Calculated properties

Q: What does r²SCAN+rVV10 give for an isolated In atom adsorbed at the B-type ledge of Cu(111) (triangular microfacet geometry)?
A: The closest Cu contact distance at the base of the step is 2.66 Å, the Bader charge at the foot of the step is 0.34 e and the unsigned Hirshfeld atomic spin moment at the foot of the step is 0.00 Bohr magnetons.